DFT results

We ran r²SCAN on CaSc4B4ON2 [P-3m1] and found that its incompressibility is 173 GPa. When Na3Li8Er3O10 [#15] is calculated with r²SCAN, the incompressibility is 103 GPa. When palladium dioxide [#62] is calculated with r²SCAN+rVV10, the incompressibility is 148 GPa. We ran r²SCAN+U on K3CoO4 [#42] and found that its incompressibility is 34 GPa. When Sr2HfO4 [#55] is calculated with r²SCAN, the incompressibility is 122 GPa. When ScHf2N3 [P63/mmc] is calculated with r²SCAN, the incompressibility is 246 GPa. We ran r²SCAN+rVV10 on lutetium oxyselenide [#164] and found that its incompressibility is 132 GPa. When In8TeS7 [R3m] is calculated with r²SCAN+rVV10, the incompressibility is 27 GPa. When Lu5Ir3 [#193] is calculated with r²SCAN, the incompressibility is 105 GPa. We ran GGA-PBEsol on Sc2O [#164] and found that its incompressibility is 110 GPa. We ran r²SCAN+rVV10 on lepidocrocite-type vanadium oxyhydroxide [#36] and found that its incompressibility is 91 GPa. We ran r²SCAN on YNiSb [P63mc] and found that its incompressibility is 97 GPa. We ran r²SCAN on Ni3Sn4 [#12] and found that its incompressibility is 113 GPa. We ran r²SCAN+U on Tl2Mo4O13 [#146] and found that its incompressibility is 30 GPa. We ran r²SCAN on OsPt7BeSi3 [#160] and found that its incompressibility is 231 GPa. We ran r²SCAN+rVV10 on CsInTe2 [#15] and found that its incompressibility is 19 GPa.